Computed values

## Ti-N bond-breaking reaction in wet etching of an oxidized titanium nitride surface (modeled as the cluster TiF3-NHTi(OH)3) by aqueous HCl, via initial addition of the incoming ligand to the metal, 1 M etchant as a preformed complex, 3 added explicit waters
LC-ωPBE-D3(BJ)/SMD//B3LYP-D4 results
remark: this method missed its lab check; the change with temperature is unreliable; the metal has fewer neighbors than in many solids, so may react far more easily than its film; the metal may hold too few waters; ωB97M-V's barriers on metals are below measured ones; forms with a further bridge, which can be much lower, were left out
log10 of the reaction rate per bond in 1/s from the Eyring equation at 80 °C with the preassociated etchant complex at 1 M: 6.3

## wurtzite AlN, Si substitutional on Al paired with a Hf substitutional on Al, charge -1, spin 1/2, about Cs symmetry, nucleus: Al with 4 N at 1.88 to 1.90 Å, 5.29 Å from the atom with the most spin, mean of 2 alike
PBEsol on HSE06 geometries results
remark: the isotropic part lacks core polarization
a_iso(²⁷Al): 12.8 MHz
²⁷Al anisotropic hyperfine constant b (A∥ = a + 2b): 0.69 MHz

## amorphous In-Ga-O with In:Ga = 2:1, O atom (bonded to 2 In and 1 Ga; 3.90 Å from the defect) at an O vacancy holding one H (charge +1; as H on metal; the missing O was bonded to 2 In and 1 Ga; nearest metals Ga at 2.0 Å, In at 2.1 Å, In at 2.2 Å, In at 3.4 Å and In at 3.6 Å)
LAK on r2SCAN geometries results
remark: such values missed their lab check; a learned potential made the glass; includes a lasting rearrangement of the glass
NQCC C_Q for ¹⁷O: 3.31 MHz

## cristobalite-like GeSe2 (No. 122), Ca substitutional on Ge, Δμi = 0 for all elements, relative to the elemental phases
r2SCAN+rVV10 with HSE06 band edges results
remark: not converged with the cell's size; not checked against measurements
defect formation energy at mid-gap: -1.43 eV
energetically most favorable charge state, Fermi level halfway between VBM and CBM: -2 e

## GaN (No. 186), Na interstitial at a perfect basal screw dislocation, Burgers vector 1/3⟨11-20⟩, line along ⟨11-20⟩, core structure: shuffle set, in the middle of a six-membered ring, one defect per 12.7 Å of line
DFT-r2SCAN results
nearest-neighbor distance of Na in bulk, q = +1: 2.13 angstrom
Löwdin charge of Na in the bulk, charge state +1: 0.87 e

## reaction N2H4* → 2 NH2* on Ru(10-15) precovered with 1.2 chd per nm², 1.69 nm² cell, chd: 1,3-cyclohexadiene
rev-vdW-DF2 results
remark: this method missed its lab check on clean surfaces' barriers; the clean surface's cell may differ in width
difference in gas-referenced transition-state energy between the covered and clean surfaces (covered − clean): 0.34 eV

## sapphire (Al2O3), N substitutional on O paired with a C substitutional on O, q = +1, point group C1
PBEsol at r2SCAN's lattice results
remark: the ground state's spin is unsure
nitrogen–carbon bond distance in the defect center: 1.379 angstrom

## amorphous phase of In-Ga-Zn-O with 3:1:1 cation stoichiometry, O atom (bonded to 2 In and 2 Ga at 1.99 to 2.32 Å), undefected host, quenched structure no. 8
r2SCAN with semicore states results
remark: such values missed their lab check; a learned potential made the glass
NQCC C_Q for ¹⁷O: -2.41 MHz

## amorphous In-Ga-Zn oxide (In:Ga:Zn = 4:2:3), In atom (bonded to 4 O; to 5 O without the defect; 2.28 Å from the defect) at an O vacancy with one H 2.2 Å away (charge -1; as H on metal; the missing O was bonded to 2 In and 2 Ga; the metals nearest to the vacant site are In at 1.5 Å, Zn at 1.7 Å, In at 2.3 Å, Ga at 2.8 Å and Ga at 3.7 Å)
DFT-r2SCAN results
remark: such values missed their lab check, which had only other elements; a learned potential made the glass; metals trap two of the electrons, and in HSE06 such forms are almost never as stable as charge +1
C_Q (e²qQ/h) of ¹¹⁵In: -210 MHz
quadrupolar asymmetry: 0.52

## substitutional Ga solute at the (221)[1-10] Σ9 symmetric tilt grain boundary of fcc Al, 1 Ga per 0.48 nm² of GB, tension ⊥ GB, 0 K, fixed lateral cell, 80-site bicrystal, min. lateral size 5.6 Å, GB–GB distance 14 Å
DFT-PBEsol results
remark: not checked against measurements; the boundary with Ga gave way in part first, so it may depend much on the loading steps; the clean boundary gave way in part first, so it may depend much on the loading steps; too small to tell from the scatter between runs
relative difference in ideal tensile strength (segregated minus clean boundary): 4.7 %

## alpha-quartz SiO2 (No. 154), Mg substitutional on Si paired with a F substitutional on O, net spin moment: 0 μB for charge +1, 1 μB for charge 0
HISS results
remark: it has rearranged away from the named sites; a lower electronic state was found; one vibration describes it poorly; from an extrapolated curve; such barriers missed their lab check, and real ones can be far lower
classical barrier to electron trapping by the defect in charge state +1, from configuration-coordinate curves: 0.08 eV

## c-Si, substitutional S impurity paired with a substitutional Bi impurity, charge 0, spin 1/2, about Cs symmetry, nucleus: Bi with 3 Si at 2.62 Å, part of the defect, 3.82 Å from the atom with the most spin
DD-PBE0 on HSE06 geometries results
remark: probably depends on the cell's size
site spin magnetisation (Voronoi-cell integration): 0.008 electrons